InSb$_{3}$ (P4/nmm, No. 129) by r²SCAN+rVV10 → reflectance at a wavelength of 450 nm 72 %, reflectance at a wavelength of 550 nm 72 %, reflectance at a wavelength of 633 nm 68 %, reflectance at a wavelength of 650 nm 67 %
CaGe$_{2}$PdRh (I$\bar{4}$m2, No. 119) by r2SCAN → reflectance at a wavelength of 450 nm 37 %, reflectance at a wavelength of 550 nm 49 %, reflectance at a wavelength of 633 nm 53 %, reflectance at a wavelength of 650 nm 55 %
Ge$_{2}$Ni$_{8}$Sb (C2/m, No. 12) by r2SCAN → reflectance at a wavelength of 450 nm 45 %, reflectance at a wavelength of 550 nm 52 %, reflectance at a wavelength of 633 nm 55 %, reflectance at a wavelength of 650 nm 56 %
Ca2Ru2Al (Immm) by r2SCAN → reflectance at a wavelength of 450 nm 49 %, reflectance at a wavelength of 550 nm 56 %, reflectance at a wavelength of 633 nm 57 %, reflectance at a wavelength of 650 nm 56 %
Pt$_{5}$Sb$_{2}$Sr (Immm, No. 71) by r2SCAN → reflectance at a wavelength of 450 nm 45 %, reflectance at a wavelength of 550 nm 54 %, reflectance at a wavelength of 633 nm 57 %, reflectance at a wavelength of 650 nm 57 %
AgNbNi$_{4}$ (F$\bar{4}$3m, No. 216) by r2SCAN → reflectance at a wavelength of 450 nm 57 %, reflectance at a wavelength of 550 nm 57 %, reflectance at a wavelength of 633 nm 60 %, reflectance at a wavelength of 650 nm 62 %
TiPd2Pt9 (P4/mmm) by r2SCAN → reflectance at a wavelength of 450 nm 65 %, reflectance at a wavelength of 550 nm 71 %, reflectance at a wavelength of 633 nm 73 %, reflectance at a wavelength of 650 nm 73 %
ZrNi5Si (P4/mmm) by r2SCAN → reflectance at a wavelength of 450 nm 59 %, reflectance at a wavelength of 550 nm 63 %, reflectance at a wavelength of 633 nm 63 %, reflectance at a wavelength of 650 nm 64 %
Al$_{2}$LaMg$_{3}$ (Immm, No. 71) by r2SCAN → reflectance at a wavelength of 450 nm 65 %, reflectance at a wavelength of 550 nm 69 %, reflectance at a wavelength of 633 nm 65 %, reflectance at a wavelength of 650 nm 65 %
Al$_{4}$Rh$_{5}$Ta (P4/mmm, No. 123) by r2SCAN → reflectance at a wavelength of 450 nm 46 %, reflectance at a wavelength of 550 nm 50 %, reflectance at a wavelength of 633 nm 56 %, reflectance at a wavelength of 650 nm 58 %
GaSr$_{2}$Zn$_{5}$ (Cmcm, No. 63) by r2SCAN → reflectance at a wavelength of 450 nm 53 %, reflectance at a wavelength of 550 nm 67 %, reflectance at a wavelength of 633 nm 66 %, reflectance at a wavelength of 650 nm 66 %
AgAu$_{4}$Ga$_{2}$ (C2/m, No. 12) by r2SCAN → reflectance at a wavelength of 450 nm 67 %, reflectance at a wavelength of 550 nm 69 %, reflectance at a wavelength of 633 nm 71 %, reflectance at a wavelength of 650 nm 71 %
Al$_{2}$Ga$_{2}$NiY (Cmcm, No. 63) by r2SCAN → reflectance at a wavelength of 450 nm 59 %, reflectance at a wavelength of 550 nm 56 %, reflectance at a wavelength of 633 nm 58 %, reflectance at a wavelength of 650 nm 59 %
Ta5W4Cu (P4/mmm) by r2SCAN → reflectance at a wavelength of 450 nm 51 %, reflectance at a wavelength of 550 nm 52 %, reflectance at a wavelength of 633 nm 55 %, reflectance at a wavelength of 650 nm 57 %
Au$_{3}$V$_{2}$ (P4/nmm, No. 129) by r2SCAN → reflectance at a wavelength of 450 nm 51 %, reflectance at a wavelength of 550 nm 48 %, reflectance at a wavelength of 633 nm 48 %, reflectance at a wavelength of 650 nm 48 %
BaAg2GaTe4 (I-42m) by r²SCAN+rVV10 → reflectance at a wavelength of 450 nm 34 %, reflectance at a wavelength of 550 nm 28 %, reflectance at a wavelength of 633 nm 26 %, reflectance at a wavelength of 650 nm 25 %